Computed values

rev-vdW-DF2 predicts that the reaction Ni(CO)4* → Ni(CO)3* + CO* on Al/Ni-terminated NiAl(110) precovered with 4.3 CO per nm² (0.94 nm² cell) (remark: this method missed its lab check on clean surfaces' barriers; any barrier to entering the layer is left out) has a saddle-point energy with respect to the gaseous reactant of -0.31 eV.
r2SCAN gives an O atom (bonded to 1 Ga and 2 Zn at 1.81 to 1.95 Å) in amorphous InGaZnO4 of low density (5.53 g/cm³) (defect-free, quenched sample 7) (remark: such values missed their lab check; a learned potential made the glass) a ¹⁷O C_Q of 3.41 MHz and a quadrupolar asymmetry of 0.57.
r2SCAN+rVV10 predicts that monoclinic (P21/c) ZrO₂ where Gd and Ce occupy 12.5% and 6.25% of the cation sites and compensating vacancies occupy 3.12% of the O sites (stress-free, Zr₂₆Gd₄Ce₂O₆₂ SQS supercell, one configuration) has a Z*(Gd), mean of 4.04 e, a Z*(Zr), mean of 5.26 e, a Z*(Ce), mean of 5.36 e and a Z*(O), mean of -2.64 e.
r2SCAN predicts that a Si dangling bond (backed by two Si and one O) near the interface of HfO2/SiO2 on Si(001) (model 2) (0.5 Å into the Si from interface 1, the upper (001) face of Si against SiO2, total charge +1, reaction: Si-H + H on an anion → bare Si + H2) (remark: one path at one site in one model; the reactants have a lower arrangement; the same calculation in HSE06 missed its lab check) has an energy of the reaction's starting structure, taking an isolated uncharged dangling bond plus free H₂ plus a hole at the silicon valence-band top as zero of -0.08 eV.